Simulation summary

| Compound | Case | Theory | Remark | (-1/-2) charge transition level above the VBM of 4H-SiC [eV] |
|---|---|---|---|---|
| carbon dangling bond (three silicon neighbors) with added fluorine near the interface between SiO2 and the (11-20) face of 4H-SiC | 0.9 Å into the 4H-SiC from interface 2 | HISS | one site in one model; a lower structure may be missing; the passivant doesn't stay bonded at the defect; the defect moves or rebonds away from this site; its rebonding leaves an atom further out short of a bond; its depth differs with its charge; the same calculation in HSE06 missed its lab check | 3.17 |